Calculated properties

We ran r2SCAN on Te substituting for P in CrCoP (Pnma) (1 in 8) (remark: doubtful: it includes the strain energy of another functional's geometry) and found that its substitution energy is 2.8 eV.
When La6In2NO (Fm-3m) is calculated with PBEsol, the density of states within about 0.4 eV of the Fermi level is 0.580 states/eV per atom.
When Ca6SnGeO2 (Pmma) is calculated with PBE0, the computed band gap is 1.1 eV.
When the (001) surface of SrMgGe (Pnma) (16.9 Å film) is calculated with r2SCAN+D3(BJ), the computed band gap is 0.2 eV.
When YLu3Cu4C4 (I-42m) is calculated with r2SCAN+SOC, the formation energy is -0.3 eV per atom.
When ZrNi4Ag (F-43m) is calculated with r2SCAN+rVV10+SOC, the density of states within about 0.4 eV of the Fermi level is 0.690 states/eV per atom.
We ran r2SCAN+rVV10 on the (110) surface of half-Heusler TiNiGe (F-43m) (7.9 Å film) and found that its ionization potential is 4.3 eV.
When Cd substituting for Ga (Cd_Ga) in VRh3Ga2 (P4/mmm) (1 in 8) is calculated with HSE06, the density of states within about 0.4 eV of the Fermi level is 0.420 states/eV per atom.
We ran MACE-MPA-0 (machine-learned potential) on Hf8B5C3 (I4/mmm) and found that its volume is 14 Å³ per atom.
When the (110) surface of Ca2Ag (Pnma) (5.3 Å film) is calculated with r2SCAN, the work function is 2.8 eV.
When the (111) surface of Ti6Ga2C (Fm-3m) (4.7 Å film) is calculated with PBEsol, the mean distance to the nearest neighbour is 2.227 Å, the distance between the film's outermost nuclei is 2.356 Å and the shortest distance between two atoms is 2.046 Å.
We ran BEEF-vdW on the (10-10) surface of La2Sc (R32) (3.6 Å film) (remark: doubtful: it includes the strain energy of another functional's geometry) and found that its surface energy is 1.0 J/m².